Simulation summary

Q: What does rev-vdW-DF2//r2SCAN+rVV10 give for the reaction O-[C4H12NSi]* + MoCl5 → O-MoCl4* + [C4H12NSi]Cl at a full inhibitor layer of bis(dimethylamino)dimethylsilane (bound by SiMe2(NMe2)2 + H* → SiC4H12N* + C2H7N; 2.1 per nm²) on amorphous SiO2 with 4.1 OH per nm² (1.45 nm² cell) (remark: not checked against measurements; one patch of a glass that a learned potential made; the slab has a lower form)?
A: The transition-state energy relative to the separated reactants is 1.82 eV, the Ea from the adsorbed state is 2.67 eV, the reaction energy from the separated reactants to the adsorbed products is 0.23 eV and the reaction energy from the separated reactants to the separated products is 0.51 eV.

Q: What does rev-vdW-DF2//r2SCAN+rVV10 give for the reaction RuCp2 → C10H9Ru* + H* (by C-H scission; RuCp2 = bis(cyclopentadienyl)ruthenium) at a full inhibitor layer of butanethiol (bound by BuSH → C4H9S* + ½ H2; 5.7 per nm²) on bare Ru(0001) (1.57 nm² cell) (remark: not checked against measurements; from a constrained structure, not a true saddle)?
A: The transition-state energy relative to the separated reactants is 5.98 eV, the Ea from the adsorbed state is 6.50 eV and the increase in TS energy caused by the inhibitor, relative to the uninhibited surface, each at its best site is 7.69 eV.

Task: estimate the rev-vdW-DF2//r2SCAN+rVV10 result for the reaction HfCp2Cl2 → C10H9Cl2Hf* + H* (by C-H scission; HfCp2Cl2 = dichlorobis(cyclopentadienyl)hafnium) at a full inhibitor layer of acetic acid (bound by AcOH → C2H3O2* + ½ H2; 7.4 per nm²), less one molecule per cell, on pristine W(110) (1.48 nm² supercell) (remark: not checked against measurements; from a constrained structure, not a true saddle).
Answer: transition-state energy relative to the separated reactants 4.17 eV and increase in TS energy caused by the inhibitor, relative to the uninhibited surface, each at its best site 6.05 eV

Task: estimate the rev-vdW-DF2//r2SCAN+rVV10 result for the reaction N-H* + Ru(C6H6)(chd) → N-Ru(C6H6)(chd·H)* (Ru(C6H6)(chd) = (benzene)(1,3-cyclohexadiene)ruthenium) at a full inhibitor layer of acetylacetone (enol) (bound by Hacac + NH2* → C5H7O2* + NH3; 3.4 per nm²) on amorphous Si3N4 with 4.3 NH2 and 4.3 NH per nm² (1.16 nm² cell) (remark: not checked against measurements; from a constrained structure, not a true saddle; its edge-sharing tetrahedra may be unusually reactive; one patch of a glass that a learned potential made; the slab has a lower form).
Answer: transition-state energy relative to the separated reactants 5.65 eV, Ea from the adsorbed state 6.19 eV and increase in TS energy caused by the inhibitor, relative to the uninhibited surface, each at its best site 4.71 eV